Simulation summary

C<sub>2</sub>H<sub>10</sub>Co<sub>2</sub>F<sub>4</sub>N<sub>2</sub>O<sub>6</sub>P<sub>2</sub> (C2/c) | r²SCAN+rVV10 | number of 2p electrons per nitrogen atom in filled states 3.7 | mean energy of the filled nitrogen 2p states measured from the valence band edge -8.52 eV | number of 1s electrons per hydrogen atom in filled states 0.5 | mean energy of the filled hydrogen 1s states measured from the valence band edge -7.53 eV | number of 3d electrons per cobalt atom in filled states 7.2 | mean energy of the filled cobalt 3d states measured from the valence band edge -2.00 eV
BaYCu2O5 (P4/mmm) | DFT-r2SCAN | number of 2p electrons per oxygen atom in filled states 5.1 | centroid of the occupied O 2p PDOS (E<sub>F</sub> = 0) -3.02 eV
Ba<sub>2</sub>Pd<sub>5</sub>Bi<sub>3</sub> (Ibam) | r²SCAN+rVV10 | number of 6p electrons per bismuth atom in filled states 3.6 | centroid of the occupied Bi 6p PDOS (E<sub>F</sub> = 0) -3.06 eV
LaMg<sub>2</sub>Al (Cmcm) | DFT-r2SCAN | number of 5d electrons per lanthanum atom in filled states 2.6 | centroid of the occupied La 5d PDOS (E<sub>F</sub> = 0) -1.60 eV | number of 4f electrons per lanthanum atom in filled states 0.1 | centroid of the occupied La 4f PDOS (E<sub>F</sub> = 0) -1.12 eV | number of 3p electrons per aluminum atom in filled states 3.1 | centroid of the occupied Al 3p PDOS (E<sub>F</sub> = 0) -1.79 eV
Sc4RhZn2In (R-3m) | DFT-r2SCAN | number of 5s electrons per indium atom in filled states 1.3 | centroid of the occupied In 5s PDOS (E<sub>F</sub> = 0) -6.13 eV | number of 5p electrons per indium atom in filled states 3.0 | centroid of the occupied In 5p PDOS (E<sub>F</sub> = 0) -2.42 eV
SrLaCuO<sub>4</sub> (I4mm) | DFT-r2SCAN | number of 2p electrons per oxygen atom in filled states 5.0 | mean energy of the filled oxygen 2p states measured from the valence band edge -2.44 eV
RbTlWBr<sub>6</sub> (P-31c) | r²SCAN+U+rVV10 | number of 4p electrons per rubidium atom in filled states 6.0 | mean energy of the filled rubidium 4p states measured from the valence band edge -10.13 eV | number of 6s electrons per thallium atom in filled states 2.0 | mean energy of the filled thallium 6s states measured from the valence band edge -3.79 eV | number of 6p electrons per thallium atom in filled states 0.8 | number of 5d electrons per tungsten atom in filled states 4.3
ZrNiCuAl (F-43m) | DFT-r2SCAN | number of 3p electrons per aluminum atom in filled states 2.6 | centroid of the occupied Al 3p PDOS (E<sub>F</sub> = 0) -3.07 eV